First-principles data

Crystal & Space group & System & Functional & Remark & Result \\
\hline
CsCl-type CsAu & Pm-3m & at 2 GPa & r²SCAN & - & hole mass (harmonic mean over directions) 0.149 m_e \\
Al₂ScInN₄ & P2/m & +1.6% uniaxial deformation along [001] & GGA-PBEsol & doubtful & hole mass (harmonic mean over directions) 0.641 m_e \\
MgSnO2 & Imma & -1.2% uniaxial strain along [010] & r2SCAN+D3(BJ) & doubtful & hole mass (harmonic mean over directions) 0.655 m_e \\
Ga₃P₂As & Cc & -3% biaxial strain parallel to (001), zero out-of-plane strain & GLLB-SC & - & hole mass (harmonic mean over directions) 0.228 m_e \\
Cd₂Hg₂S₃Se & Pmm2 & - & MS2 & - & hole mass (harmonic mean over directions) 0.135 m_e \\
Cs₂HgS₂ & Pbam & biaxial ε∥ = -2.4%, (010) plane & GGA-PBEsol & - & hole mass (harmonic mean over directions) 2.515 m_e; energy relative to the unstrained cell 3.523 meV/atom; mean in-plane stress, positive in tension -0.621 GPa \\
Y₂ScIn₃N₆ & C2 & +2.4% uniaxial deformation along [001], cell otherwise fixed & r²SCAN & doubtful & hole mass (harmonic mean over directions) 0.582 m_e \\
GaAl₃P₃As & Cm & biaxial ε∥ = +1%, (001) plane & GGA-PBE & - & hole mass (harmonic mean over directions) 0.270 m_e \\
Li₂HfMoO₆ & R3̄ & - & LDA & - & hole mass (harmonic mean over directions) 1.702 m_e \\
In3Ga3S2Se4 & Cm & - & GLLB-SC & - & hole mass (harmonic mean over directions) 0.369 m_e \\
NaLiAs₂Se₄ & Cm & - & GGA-PBEsol & - & hole mass (harmonic mean over directions) 0.423 m_e \\
MgGeO₃ & C2/m & +3% biaxial strain parallel to (001), zero out-of-plane strain & GGA-PBE & doubtful & hole mass (harmonic mean over directions) 5.546 m_e \\
GeSiN₂O & Cm & biaxial ε∥ = -2.25%, (100) plane & GGA-PBEsol & - & hole mass (harmonic mean over directions) 1.857 m_e; energy relative to the unstrained cell 12.43 meV/atom; mean in-plane stress, positive in tension -6.803 GPa \\
In₂GaAl₂P₅ & Cm & - & GGA-PBEsol & - & hole mass (harmonic mean over directions) 0.246 m_e \\
MgSn₅O₆ & Pm & at 7.5 GPa & TPSS & - & hole mass (harmonic mean over directions) 0.770 m_e \\
Sr₂TiSnO₆ & I4/m & biaxial ε∥ = +2.4%, (001) plane & GGA-PBEsol & doubtful & hole mass (harmonic mean over directions) 1.605 m_e \\